{"compound": "amorphous phase of In-Ga-Zn-O with 3:2:1 cation stoichiometry", "system": "O atom (of a hydroxyl; neighbours Ga at 2.07 Å (which has 4 O), In at 2.20 Å (6 O), In at 2.26 Å (7 O); H at 0.979 Å; 0.98 Å from the defect) at interstitial H (charge -1; as a hydroxyl; nearest metals Ga at 2.6 Å, Ga at 2.6 Å, In at 2.6 Å, Ga at 2.6 Å and In at 2.7 Å)", "method": "LAK on r2SCAN geometries", "remark": "such values missed their lab check; a learned potential made the glass; it may ionize in a larger cell; metals trap two of the electrons, and in HSE06 such forms are almost never as stable as charge +1", "oxygen-17 quadrupolar coupling C_Q [MHz]": -6.10, "ηQ": 0.50}
{"compound": "Hf0.5Zr0.5O2 (polar orthorhombic, Pca2_1) co-doped with Gd on 6.25% and Ge on 3.12% of cation sites, with charge-compensating vacancies on 1.56% of the O sublattice", "system": "stress-free, one Zr15Hf14Gd2GeO63 SQS, monodomain, 1 = long axis, 3 = polarization direction with fluorite as the nonpolar reference", "method": "HSE06", "remark": "not checked against measurements", "piezoelectric strain coefficient d31 [pm/V]": -3.2, "piezoelectric strain coefficient d32 [pm/V]": -2.0, "piezoelectric strain coefficient d15 [pm/V]": -0.6, "piezoelectric strain coefficient d24 [pm/V]": 9.4}
{"compound": "adsorbate-free Si(100) with tilted dimers in a p(2×2) arrangement", "system": "gain peak (mostly the antisymmetric C-H stretch of CH3 bonded to N; the higher in wavenumber of 2 such) in the infrared difference spectrum (after less before, reacting groups only, field normal to the surface, 20 cm-1 line width) of the step HfCp(NMe2)3 → Hf(C5H5)(NMe2)2* + NMe2*, cell covering 1.2 square nanometres", "method": "r2SCAN+rVV10", "remark": "not checked against measurements; the product may have lower forms", "infrared intensity per cell of a single line as high as the gain peak [km/mol]": 1.3}
{"compound": "tantalum monocarbide", "space_group": "#225", "system": "isolated 2.23 nm thick (100) slab, thickness of 10 atomic planes", "method": "r²SCAN", "Fermi-level DOS per atom [states/(eV atom)]": 0.268}
{"compound": "silicon carbide", "space_group": "#186", "system": "6H polytype, [10-10] uniaxial tension, all other stress components zero", "method": "RPBE", "remark": "not checked against measurements", "engineering strain corresponding to the ideal tensile strength [%]": 17.5}
{"compound": "H at the Cu(111)/N-terminated wurtzite AlN(000-1) coincidence interface", "system": "substitution at the most compressed Cu site, coverage one solute per 0.72 nm², 13 and 9 surface cells matched, relative rotation 13.9°, AlN strained -2.2% and -2.2%", "method": "r²SCAN", "remark": "not checked against measurements; an idealized interface, with no sites tried inside the AlN; the cell's two interfaces act on each other across the thin layer; the solute relaxes over 1 Å off that site", "E_seg relative to an interstitial site in bulk Cu (negative if bound) [eV]": 0.72}
{"compound": "reaction of adsorbed Al(N(CH3)2)2 with adsorbed RuCl2(CO)3 to give adsorbed Al(N(CH3)2)2Cl and RuCl(CO)3 on the Al/Ru-terminated (110) surface of RuAl", "method": "optB88-vdW//rev-vdW-DF2", "remark": "this method puts whole depositions too far uphill", "reaction energy relative to isolated adsorbed species, without coadsorbate interactions [eV]": -1.20}
{"compound": "a shorted capacitor of monoclinic (P21/c) ZrO2 (001) between RuAl(110) electrodes", "system": "8 cation planes thick, clamped to the polar phase's lattice, twofold axis a along the polar phase's long axis, CsCl-type RuAl strained to fit the film, abrupt single-domain model", "method": "r2SCAN+rVV10", "remark": "the same calculation in HSE06 missed its lab check", "mean of the top- and bottom-electrode barrier heights for electrons [eV]": 1.10, "average p-type Schottky barrier height of the two interfaces [eV]": 3.08}
{"compound": "free-standing (001) slab of polar orthorhombic (Pca21) ZrO2 with 6 cation layers", "system": "polar axis c, 1×2 cell, with 2 × (OH⁻ added on the positive face and H⁺ added on the negative face), doped with 1 La for Zr and 1 interstitial H per 53 Å² cell, dopants in the middle layers", "method": "LDA on r2SCAN+rVV10 geometries", "remark": "not checked against measurements; includes a rearrangement of a face; sensitive to the arrangement of H; its sign can depend on which middle layer the dopants took", "vacuum-level offset of the doped film minus that of the undoped film (positively polarized surface relative to negatively polarized surface) [eV]": -1.04}
{"compound": "wurtzite ZnO with Na on 8.33% of the cation sites and In on 8.33% of the cation sites", "system": "stress-free, one quasi-random Zn40Na4In4O48 cell, lowest unconstrained path found for polarization reversal in 48 formula units", "method": "r2SCAN+rVV10", "transition-state volume per cation [Å^3]": 24.74, "axial ratio c/a at the transition state": 1.551, "computed electronic band gap (at the transition state) [eV]": 0.91}
{"compound": "Si2Cl6 adsorbed on Cl-precovered (7.8 nm⁻²) Si-terminated NbSi2(10-12)", "system": "1.53 nm² of surface per periodic cell", "method": "r2SCAN+rVV10//rev-vdW-DF2", "remark": "the same calculation in rev-vdW-DF2 missed its lab check on clean surfaces; the surface itself rearranges; the layer rearranges into a lower form than its reference", "adsorption energy (negative values indicate binding) [eV]": -0.46, "ΔE_ads relative to the clean surface (positive = weaker adsorption) [eV]": 0.08}
{"compound": "Ge dangling bond backed by two Si and one Ge near the interface of SiO2 on relaxed Si0.5Ge0.5(001)", "system": "0.9 Å into the Si0.5Ge0.5 from interface 1, total charge 0, reaction: Ge-H + H2O → Ge-OH + H2", "method": "RPBE", "remark": "one path at one site in one model; not checked against measurements", "initial-state energy relative to the isolated neutral passivated site and gas-phase H2O [eV]": 0.20, "energy of the transition state with respect to a lone neutral passivated site and a free H2O molecule [eV]": 2.34, "E_final − [E(isolated neutral passivated site) + E(H2O, gas)] [eV]": 1.50}